compound, symmetry, system, method, remark, result, experiment
tetragonal RbKMg2F6, "P4/mmm, No. 123", (001) in-plane biaxial strain of -0.8%, HSE06@PBE, -, calculated band gap 9.64 eV, -
zinc blende gallium nitride, -, -, vdW-DF-cx, doubtful: it includes the strain energy of another functional's geometry, formation energy -0.73 eV/atom, "GaN (P63mc): formation enthalpy = -37.7 kcal/mol, or -0.817 eV/atom (standard heat of formation extracted from N2 equilibrium pressure curve, equilibrium N2 pressure)"
monoclinic Fe3CoPt3, "Cm, No. 8", -, r²SCAN, -, density of states within about 0.2 eV of the Fermi level 0.702 states/eV per atom; spin polarisation near the Fermi level -60.26 %; largest spin moment on one atom 3.099 μB, -
monoclinic AlGa5P6, "Cm, No. 8", (100) in-plane biaxial strain of +2%, GFN1-xTB (tight binding), -, volume 23.0 Å³/atom, -